| formula | space group | theory | magnetic moment [μB per atom] |
|---|---|---|---|
| Zr2N2S | P-3m1 | DFT (LDA) | 0.00 |
| VMgTlO4 | P1 | DFT-r2SCAN | 0.00 |
| IrSc6Te2 | P-62m | DFT-r2SCAN | 0.09 |
| CaCs2H4 | I4/mmm | DFT-PBE | 0.00 |
| Li5GeN3 | Imm2 | DFT-PBEsol | 0.00 |
| triclinic hilgardite (Ca2B5O9Cl·H2O) | P1 | DFT-r2SCAN | 0.00 |
| Pd2CoAc6 | P-62m | DFT-PBEsol | 0.00 |
| Ag3Cu2La | P6/mmm | DFT-r2SCAN | 0.00 |